Calculated properties

r2SCAN on HSE06 geometries gives the Si–Mo complex (Si_In–Mo_In) in bixbyite In2O3 (charge +2, spin 1, on the In site with 6 O at a mean 2.19 Å and the In site with 6 O at a mean 2.19 Å, about C1 symmetry, nucleus: In with 6 O at 2.15 to 2.37 Å, 3.3 Å from the atom with the most spin) an e²Qq/h of ¹¹⁵In of 192 MHz and a Voronoi atomic spin population ρ of 0.017 electrons.